Computed values

FeCoNiPt (space group Pmmm) by r2SCAN → electronic density of states N(E<sub>F</sub>) with SO coupling 0.50 per eV per atom, cohesive energy including spin-orbit coupling 4.95 eV/atom